First-principles data

amorphous-phase In2O3, In atom (with a share of the trapped electrons; neighbours O at 2.05, 2.20, 2.30 and 2.50 Å; nearest metal In at 2.90 Å; 3.86 Å from the defect) at interstitial H (charge -1; as a hydroxyl; nearest metals In at 2.7 Å, In at 2.9 Å, In at 2.9 Å, In at 3.0 Å and In at 3.2 Å) by HSE06 on r2SCAN geometries (remark: such values missed their lab check, which had only other elements; a learned potential made the glass; the structure isn't a minimum in HSE06; it may ionize in a larger cell; metals trap two of the electrons, and in HSE06 such forms are almost never as stable as charge +1; includes a lasting rearrangement of the glass) => quadrupole coupling C_Q of ¹¹⁵In -362 MHz, field-gradient asymmetry η 0.32
In-Ga-O in the amorphous phase (In:Ga at. ratio 3:1), In atom (bonded to 5 O; 3.08 Å from the defect) at interstitial H (charge -1; as H on metal; nearest metals In at 1.8 Å, In at 2.2 Å, In at 2.5 Å, In at 3.0 Å and In at 3.1 Å) by r²SCAN (remark: such values missed their lab check, which had only other elements; a learned potential made the glass; usually not the lowest form at this charge) => quadrupole coupling C_Q of ¹¹⁵In 206 MHz, field-gradient asymmetry η 0.71
amorphous InGaZnO4 quenched at 270 K/ps, In atom (with a share of the trapped electrons; neighbours O at 2.26, 2.41, 2.52 and 2.54 Å; nearest metal In at 3.18 Å; 2.66 Å from the defect) at interstitial H (charge -1; as a hydroxyl; nearest metals Zn at 2.6 Å, In at 2.7 Å, In at 2.7 Å, In at 2.7 Å and In at 2.9 Å) by r²SCAN (remark: such values missed their lab check, which had only other elements; a learned potential made the glass; it may ionize in a larger cell; metals trap two of the electrons, and in HSE06 such forms are almost never as stable as charge +1) => quadrupole coupling C_Q of ¹¹⁵In -198 MHz, field-gradient asymmetry η 0.43
amorphous multicomponent oxide with In, Ga and Zn cations in a mole ratio of 2:1:1, In atom (bonded to 6 O at 2.04 to 2.58 Å), defect-free, quenched sample 5 by HSE06 on r2SCAN geometries (remark: such values missed their lab check, which had only other elements; a learned potential made the glass) => quadrupole coupling C_Q of ¹¹⁵In -213 MHz